DFT results

| Formula | System | Functional | Remark | Result |
|---|---|---|---|---|
| α-In2Se3-type GaInS3 monolayer ordered S-Ga-S-In-S upward | the polar form is the one with its fourfold metal below, in the reversed form with its fourfold metal above, on the polar form's lattice | r2SCAN+rVV10 | not checked against measurements | energy difference ΔE with respect to the polar phase 557.60 meV per 5-atom cell; electrostatic potential step ΔV (upper minus lower vacuum) 1.371 V |
| AlInSe2Te in a single α-In2Se3-type layer with bottom-up stacking Se, Al, Te, In, Se | the polar form is the one with its fourfold metal below, in a form with sixfold metals and the middle anion off-centre, on the polar form's lattice | r2SCAN+rVV10 | not checked against measurements | energy difference ΔE with respect to the polar phase -0.87 meV per 5-atom cell |
| monolayer Ga2S3 in the α-In2Se3 structure | at -1% biaxial strain, in a form with both metals fourfold, on the polar form's lattice | r2SCAN+rVV10 | not checked against measurements | energy difference ΔE with respect to the polar phase 109.31 meV per 5-atom cell |
| an α-In2Se3-type monolayer of Ga2S2Se (S-Ga-Se-Ga-S from the bottom) | lowest form kept from a search in a 1×2 cell, on the polar form's lattice, space group Pm | r2SCAN+rVV10 | not checked against measurements; only roughly relaxed, and may have returned to the polar or another known form | energy difference ΔE with respect to the polar phase 51.00 meV per 5-atom cell; magnitude of ΔV across it 1.09 V; separation of the two outermost atomic planes 6.95 Å |
| α-In2Se3-type AlInTe3 monolayer ordered Te-Al-Te-In-Te upward | the polar form is the one with its fourfold metal below, in a form with sixfold metals and the middle anion centred (AbCaB), on its own relaxed lattice | r2SCAN meta-GGA | not checked against measurements | energy difference ΔE with respect to the polar phase 308.88 meV per 5-atom cell |